r2SCAN+rVV10 run on Cd₂OTe(110) surface in I4̄2d, no. 122, 6.1 Å thick film finished: surface energy γ = 0.58 J m⁻²
HSE run on RuCuZn₂(110) surface in Fm3̄m, no. 225, 6.2 Å thick film (remark: doubtful: it includes the strain energy of another functional's geometry) finished: surface energy γ = 1.63 J m⁻²
r²SCAN run on RhTaO₄ in P2/c, no. 13, Mn(Rh) defect, 1 of 4 replaced finished: substitution energy E_sub = -2.95 eV
GGA-PBEsol run on CrMn₂C(110) surface in Cmcm, no. 63, 10.1 Å thick film (remark: doubtful) finished: density of states within about 0.2 eV of the Fermi energy = 0.930 states/eV per atom, spin polarisation near the Fermi level = 0.77 %, largest local spin magnetic moment μ_spin = 3.121 Bohr magnetons
PET-MAD-S 1.6 (machine-learned potential) run on ZrTi₂Nb₆(010) surface in C2/m, no. 12, 9.2 Å thick film finished: surface energy γ = 2.00 J m⁻²
MACE-MPA-0 (machine-learned potential) run on Ag₄In₄Se₅S₃ in P1, no. 1 finished: Voigt–Reuss–Hill shear modulus = 12.62 GPa, Young's modulus (Voigt–Reuss–Hill average) = 34.47 GPa, highest Gamma-point phonon wavenumber of the calculated cell = 293.3 cm⁻¹, alloy formation enthalpy from the Pna21 parent compounds AgInS₂ and AgInSe₂ = 3.021 meV/atom, Voigt-Reuss-Hill Poisson ratio ν_VRH = 0.366, polycrystalline longitudinal sound velocity = 3.398 km s⁻¹
HISS run on MgZn₄S₄Te in R3m, no. 160 finished: CBM effective mass = 0.21 m_e
r²SCAN run on MgSc₂Au₄In in R3̄m, no. 166, neutral V(In) defect, supercell size: 32 atoms finished: average outward breathing displacement of the defect's nearest neighbours = -0.060 Å, maximum change in position of a host atom = 0.104 Å
r²SCAN run on CaCu₇O₁₂ in Im3̄, no. 204, neutral V(Cu) defect (6-fold site), supercell size: 40 atoms finished: average outward breathing displacement of the defect's nearest neighbours = 0.096 Å, maximum change in position of a host atom = 0.251 Å
BEEF-vdW run on Ti₂WMoC₃ in P1, no. 1, Hf(Ti) defect (site 2 of 2), 1 of 8 replaced (remark: doubtful: it includes the strain energy of another functional's geometry) finished: substitution energy E_sub = 0.16 eV
r²SCAN run on Ba₄CaSn₃O₁₂ in Im3̄m, no. 229, neutral Ca(Sn) defect, 40 atoms per supercell, pure elements as reference (remark: doubtful: it includes the strain energy of another functional's geometry) finished: defect formation energy = 2.85 eV
HSE06+D3(BJ) run on InGaS3 in Cmc21, sheet, 1 layer finished: ionization potential (IP) = 7.48 eV